Compound, Symmetry, Method, Remark, Result
LaCuSn3, "I4mm, #107", rMS-RPBEl, -, mean density of states in a window of roughly ±0.2 eV centred on E_F 0.462 states/eV per atom
In2SnBi2, C2/m, PET-OMat-S (machine-learned potential), -, V/N 30 Å3/atom
Mn2CoSn, "F-43m, #216", PBEsol, doubtful, V/N 13 Å3/atom
SrInZn2Ga, Imm2, WC, -, V/N 21 Å3/atom
CdGa2O4, P-42m, PET-OMAD-S (machine-learned potential), without LO-TO splitting, top zone-centre optical mode 662 cm⁻¹
TiVIr2O8, Immm, TM, -, mean density of states in a window of roughly ±0.4 eV centred on E_F 0.419 states/eV per atom; spin polarization ratio near the Fermi energy 21.82 %; maximum spin magnetic moment on a single atom 0.751 μ_B
Pb2InO3F, "P4/nmm, #129", optB86b-vdW, -, CBM effective mass 0.53 m0
Cu2MnZrTe4, Fmm2, WC, doubtful: it includes the strain energy of another functional's geometry, formation energy per atom -0.1 eV atom⁻¹
MgCd2Zn3O6, P3m1, r²SCAN, -, "lowest zone-center optical phonon frequency (negative if imaginary) 29.56 cm⁻¹; κ_l,avg (300 K) 10.92 W/m·K; lattice contribution to the thermal conductivity normal to the c axis at 300 K 14.17 W/m·K; orientation-averaged phonon thermal conductivity at 300 K for isotopically pure material 11.50 W/m·K"
In2Ga2PSb3, Cm, SevenNet-l3i5 (machine-learned potential), -, V/N 30 Å3/atom
RuRhNiAl3, "P4mm, #99", SevenNet-l3i5 (machine-learned potential), without LO-TO splitting, top zone-centre optical mode 362 cm⁻¹
Ba3Lu4O9, "R32, #155", MACE-MPA-0+D3(BJ) (machine-learned potential), -, bulk elastic modulus 114 GPa